Simulation summary

formula, symmetry, system, method, remark, result
OCHCH₂CO* on Ir(100), -, -, optB88-vdW//rev-vdW-DF2, the same calculation in rev-vdW-DF2 missed its lab check, "formation energy (gas-phase references: H₂O, CH₄, H₂) 2.90 eV"
amorphous In-Ga-Zn oxide (In:Ga:Zn = 3:1:1), -, "Zn atom (bonded to 4 O; 3.11 Å from the defect) at an O vacancy (charge +2; the missing O was bonded to 2 In and 2 Zn; nearest metals In at 2.0 Å, In at 2.2 Å, Zn at 2.6 Å, Zn at 2.9 Å and Zn at 3.1 Å)", LAK on r2SCAN geometries, such values missed their lab check; a learned potential made the glass; includes a lasting rearrangement of the glass, electric quadrupole interaction constant C_Q(⁶⁷Zn) -10.4 MHz
β-silicon nitride, -, "hafnium replacing silicon complexed with antisite silicon on the nitrogen sublattice, charge +3, on the N site with 3 Si at 1.73 to 1.74 Å, atom: Si with 3 N at 1.72 to 1.81 Å, 1.7 Å from the defect", DFT (r2SCAN), the vacancy's electrons may be shared out unevenly, ground-state partial charge on silicon from Bader analysis 2.10 e; Bader charge difference Δq of Si (defective minus pristine crystal) -0.98 e
"amorphous multicomponent oxide with In, Ga and Zn cations in a mole ratio of 5:1:6", -, "Zn atom (bonded to 4 O at 1.95 to 2.01 Å), defect-free, quenched sample 5", r2SCAN with semicore states, such values missed their lab check; a learned potential made the glass, electric quadrupole interaction constant C_Q(⁶⁷Zn) 12.2 MHz
"Si0.5Ge0.5(100)-(2×1), with one F on each dimer atom", -, "etch step (*Ge)(*Si)GeF2 + HF(g) → (*Si)GeF3 + *GeH (HF breaking the Ge-Ge back bond; once the site has reacted with 1 F2), at the Ge that starts bonded to F at 1.72, F at 1.78, Si at 2.40 and Ge at 2.43 Å, whose 2.43 Å bond breaks, 1.22 nm² cell", r2SCAN+rVV10, "its k-points omit Γ, so the gap may be too wide; one random arrangement of the alloy", "slab valence band maximum (VBM) including surface states, relative to vacuum, before reaction -7.05 eV; E_LUMO (slab, before reaction, vs. vacuum) -5.56 eV"
polar orthorhombic (Pca21) Hf₀.₅Zr₀.₅O₂ with C on 3.12% of the anion sites and compensating vacancies on 3.12% of the O sites, -, "stress-free, one quasi-random Hf16Zr16C2O60 cell", hybrid DFT (HSE06), not checked against measurements, calculated bandgap energy (counting any defect levels) 3.40 eV
rutile tin dioxide, P4₂/mnm, "silicon replacing tin, charge 0, D2h symmetry, local vibrational mode: the 3rd highest of 3, in a phonon gap", RPBE at r2SCAN's lattice, "its lab check passed, but had no case like this; may lie within the host's longitudinal optical band", mode frequency (harmonic) 405 cm^-1
amorphous In-Ga-Zn oxide (In:Ga:Zn = 1:1:4), -, "O atom (bonded to 4 Zn; 3.85 Å from the defect) at an O vacancy (charge 0; the missing O was bonded to 1 Ga and 2 Zn; nearest metals Ga at 1.5 Å, Zn at 1.7 Å, Zn at 2.2 Å, Zn at 3.1 Å and Zn at 3.2 Å)", HSE06 on r2SCAN geometries, "such values missed their lab check; a learned potential made the glass; the sign means little, as η is near 1", oxygen-17 quadrupolar coupling C_Q -2.19 MHz
hydroxylated α-cristobalite SiO₂(101) with 4.9 single silanols per nm², -, "reaction O-Mn(C5H5)* + H2 → O-MnH* + CpH (co-reactant's ligand exchange; following O-H* + MnCp2 → O-Mn(C5H5)* + CpH; the grafted Mn is bonded to one O and one OH of the surface), 1.63 nm² cell", ωB97M-V//r2SCAN+rVV10, not checked against measurements; a second program differs on some of this step's energies; the reference surface isn't in its lowest form; the reference surface relaxed to a lower form, "overall reaction energy, from separated reactants to separated products 1.15 eV; reaction energy from separated reactants to adsorbed products, before desorption 0.43 eV; desorption energy of the gaseous product 0.72 eV"
rutile GeO₂ (P42/mnm) containing 1.5×10²¹ cm⁻³ substitutional Ta on Ge sites (4.17% site fraction), -, "periodic array of neutral dopants, at the undoped r2SCAN lattice, no spin-orbit coupling", LAK on r2SCAN geometries, not checked against measurements, "average energy above EV of the second-lowest minority-spin Ta d-derived level in the CB 5.81 eV; bottom of the second-lowest minority-channel Ta d state in the conduction band, referenced to the valence band top 5.64 eV; upper edge of the second-lowest minority-spin Ta d level in the conduction band relative to the VBM 5.88 eV; occupation of the second-lowest resonant Ta d level in the conduction band, spin-minority channel 0.0 %; share of the second-lowest minority-spin Ta d level in the conduction band residing on Ta 72 %"
atomic Zn adsorbed on Mo(110) precovered with 14.3 Zn per nm², -, 1.75 nm² cell, RPBE//rev-vdW-DF2, the same calculation in rev-vdW-DF2 missed its lab check on clean surfaces; the clean surface's cell may differ in width, adsorption energy relative to that on the clean surface (positive = destabilized) 0.83 eV
the reaction HI* → H* + I* on Ru(0001) precovered with 0.6 cymene per nm², -, "1.59 nm² cell, cymene: p-cymene", harmonic transition-state theory on optB88-vdW//rev-vdW-DF2, "the same calculation in rev-vdW-DF2 missed its lab check on clean surfaces' barriers; an adsorbed state may be short-lived; the path may rise further; only an estimate, as no saddle converged", log10 kf(200 °C) in s⁻¹ 11.1; log10 kf(300 °C) in s⁻¹ 11.4; log10 kf(400 °C) in s⁻¹ 11.7
rhombohedral bismuth telluride, R-3m, "nitrogen interstitial defect, in the growth that favours it most, with chemical potentials relative to the elements of -1.03 eV for N", r2SCAN+rVV10 with HSE06 band edges, a lower state may be missing; not checked against measurements, energy of formation for net charge +1 with the electron chemical potential at the VBM 4.06 eV; energy of formation for net charge 0 with the electron chemical potential at the VBM 3.90 eV; energy of formation for net charge -1 with the electron chemical potential at the VBM 4.00 eV; energy of formation for net charge -3 with the electron chemical potential at the VBM 6.21 eV; defect formation energy with EF halfway between the VBM and CBM 3.57 eV
wurtzite gallium nitride, -, "boron replacing gallium complexed with iron replacing gallium, charge 0, spin 5/2, about C1 symmetry, nucleus: Ga with 4 N at 1.95 to 1.96 Å, 3.22 Å from the atom with the most spin", DD-PBE0 on HSE06 geometries, the isotropic part lacks core polarization, ⁶⁹Ga isotropic hyperfine coupling 7.13 MHz; ⁶⁹Ga anisotropic hyperfine parameter b (A∥ = a + 2b) 0.98 MHz
YCoGe2, Cmcm, -, RPBE + Boltzmann transport, the same calculation in r2SCAN missed its lab check, "phonon-limited electrical resistivity along a at 373 K 27.5 micro-ohm cm; phonon-limited electrical resistivity along b at 373 K 90.4 micro-ohm cm; phonon-limited electrical resistivity along c at 373 K 21.7 micro-ohm cm; phonon-limited electrical resistivity at 373 K, averaged over directions 32.1 micro-ohm cm"
Bi_6 cluster on the clean InP(110) surface, -, unreacted with the surface, rev-vdW-DF2, the same calculation in r2SCAN+rVV10 missed its lab check; the flat form isn't level, energy change on going from the flat-lying to the heaped or upright form -0.29 eV
interstitial Ag atom in hydrogenated amorphous carbon (a-C:H) containing 36 at.% H, -, "charge +1, mean over cells", DD-PBE0 on r2SCAN geometries, not checked against measurements; the glass is a bond-switching model, migration barrier over 10 Å from the lowest-energy site 1.37 eV
gas-phase dissociative electron attachment e⁻ + Ni(OH)(dmap) → Ni(OH)⁻ + dmap, -, dmap: 1-dimethylamino-2-propoxo, ωB97M-V//ωB97X-D3(BJ), not checked against measurements; a ground state's spin is unsure, thermochemical threshold at 0 K 3.46 eV
hydrogen in-diffusion at the Al-terminated (001) surface of θ-CuAl₂, -, "1.4 H atoms/nm², from its most stable site on the surface to that up to 2.15 Å deep, no tunneling", BEEF-vdW + harmonic transition-state theory on rescaled rev-vdW-DF2 geometries and vibrations, not checked against measurements, log10 of the rate coefficient in 1/s at 200 °C 2.7; log10 of the rate coefficient in 1/s at 300 °C 4.5; log10 of the rate coefficient in 1/s at 400 °C 5.7
initially clean TiN(100) with 8.4 O atoms added per nm², -, "recoil ejection of N from the surface, kick along the outward normal to the N atom, which has 3 N-Ti bonds to the surface and lies 2.26 Å below the highest atom, 0.71 nm² cell at 0 K", DFT (r2SCAN), not checked against measurements, energy to remove a neutral N atom to infinity without relaxation 7.43 eV
reaction Ni(CH2CHCH2)Cp(g) + 88/5 O3(g) → Ni(s) + 8 CO2(g) + 17/5 H2(g) + 88/5 O2(g) + 8/5 H2O(g), -, -, r2SCAN+rVV10//rev-vdW-DF2, "this method missed its lab check, putting depositions too far uphill", "ZPE-uncorrected reaction energy (electronic energies only) -67.79 eV; Gibbs reaction energy at 200 °C, all gases at 1 bar each -75.83 eV; Gibbs reaction energy at 300 °C, all gases at 1 bar each -77.46 eV; Gibbs reaction energy at 400 °C, all gases at 1 bar each -79.07 eV"
4H-silicon carbide, -, "sulfur replacing carbon complexed with vanadium replacing silicon, 4H polytype, charge +1, spin 1, on the quasi-cubic site of C and the quasi-cubic site of Si, about C3v symmetry, nucleus: C with 4 Si at 1.87 to 1.89 Å, 4.05 Å from the atom with the most spin, mean of 6 alike", DD-PBE0 on HSE06 geometries, -, ¹³C Fermi contact term a 3.25 MHz; ¹³C anisotropic hyperfine parameter b (A∥ = a + 2b) 0.50 MHz; spin density integrated over the atom's Voronoi cell 0.007 electrons
"amorphous multicomponent oxide with In, Ga and Zn cations in a mole ratio of 3:2:1", -, "Ga atom (bonded to 4 O; 2.79 Å from the defect) at interstitial H (charge +1; as a hydroxyl; nearest metals Ga at 2.4 Å, Zn at 2.7 Å, In at 2.7 Å, Ga at 2.8 Å and In at 3.2 Å)", LAK on r2SCAN geometries, such values missed their lab check; a learned potential made the glass, nuclear quadrupole coupling constant C_Q of ⁷¹Ga 8.7 MHz
an As vacancy with added 2 H near the interface of Al2O3 on Ga-terminated GaAs(001), -, "1.7 Å into the GaAs from interface 1, the upper cation-terminated (001) face of GaAs against Al2O3", TASK, one site in one model; one charge is only metastable; includes a wider rearrangement of the stack; the same calculation in HSE06 missed its lab check, Fermi level position above the GaAs VBM where the stable charge state changes between -1 and -2 1.60 eV; Fermi level position above the GaAs VBM where the stable charge state changes between -1 and -3 1.66 eV
As₂Se₃ in the amorphous state, -, "reaction As-As + HF → As-F + H-As of one molecule with one As-As bond, at one 2.51 Å bond picked as typical, with the attacked As bonded to 2 Se and 1 As, and the leaving As to 2 Se and 1 As at angles of 94° and 101° to the bond", r2SCAN+rVV10, a learned potential made the glass, ZPE(pre-reaction complex) − ZPE(free molecule) − ZPE(empty glass) 0.05 eV; ZPE(products) − ZPE(free reactant molecule) − ZPE(empty glass) 0.01 eV
OH⁻-induced Ge–O bond breaking in the oxidized-SiGe model compound Ge(OH)₃-OSiH₃ in water, -, "6 further explicit waters, etchant at 1 mol/L, associative path", B3LYP-D4/C-PCM, this method missed its lab check, Gibbs free energy at 25 °C of the upper point relative to the lower point (points taken from the ωB97M-V barrier) 28.6 kJ mol⁻¹
polar orthorhombic (Pca21) HfO2 with Mg on 6.25% of the cation sites and W on 6.25% of the cation sites, -, "stress-free, one quasi-random Hf28Mg2W2O64 cell", hybrid DFT (HSE06), not checked against measurements, average high-frequency dielectric constant ε∞ 4.46
"H_i defect in amorphous In-Ga-Zn oxide, cation ratio In:Ga:Zn = 2:2:1", -, 168-atom sample no. 6, HSE06 (relaxed in HSE06) + transition-state theory with r2SCAN prefactors, "a learned potential made the glass; the activation energy is too high, to judge by measurements; corrected for the glass's own relaxation", lg(D / cm² s⁻¹) at 100 °C for q = +1 -16.6; lg(D / cm² s⁻¹) at 200 °C for q = +1 -13.5; lg(D / cm² s⁻¹) at 300 °C for q = +1 -11.5; lg(D / cm² s⁻¹) at 400 °C for q = +1 -10.0
the reaction CH2C* → CHC* + H* on Al-terminated Al3Ti(110) precovered with 10.7 C per nm², -, 1.4 nm² cell, harmonic transition-state theory on optB88-vdW//rev-vdW-DF2, "the same calculation in rev-vdW-DF2 missed its lab check on clean surfaces' barriers; the surface itself rearranges; the layer rearranges into a higher form than its reference, and a lower one may exist; the layer rearranges into a lower form than its reference; the layer has a lower arrangement that the search missed; counts from the reactant's rearranged layer; may include a further rebuilding of the surface", "300 °C reverse rate constant per site at unit coverages, log10(k/s⁻¹) 4.6"
hexagonal niobium nitride (NbN), P-6m2, "bound C–vacancy pair, with the vacancy on the N site,", PBEsol on rescaled r2SCAN geometries, not checked against measurements, log10 of the vacancy-to-host-atom ratio at which half of the carbon is trapped at 100 °C -106.9; log10 of the vacancy-to-host-atom ratio at which half of the carbon is trapped at 400 °C -59.1; log10 of the vacancy-to-host-atom ratio at which half of the carbon is trapped at 800 °C -36.9
otherwise clean GaAs(111)B-2×2, -, "reaction C(CH3)3* → H* + CH2C(CH3)2(g) (β-hydride elimination; the group's β H atom goes to the As atom that bore the alkyl) at two atoms of one trimer (As-C(CH3)3 and bare As), 1.66 nm² cell", rev-vdW-DF2//r2SCAN+rVV10, not checked against measurements; other bonds change too, desorption energy of the gaseous product 0.30 eV
the sublimation 1/4 Ag4(C6H14PSSe)4(s) → AgC6H14PSSe(g) (C6H14PSSe has SMILES CC(C)P(=S)([Se-])C(C)C), -, "molecular crystal, space group P21/c, 4 formula units per primitive cell, an ordered model of a disordered crystal", rev-vdW-DF2, this method missed its lab check on differences between like compounds; this functional's sublimation energies depend on the pseudopotentials, "magnitude of the static lattice energy (vibrations neglected) 220.6 kJ mol⁻¹; subl. enthalpy (298 K, ΔE_static − 2RT approximation) 215.6 kJ mol⁻¹"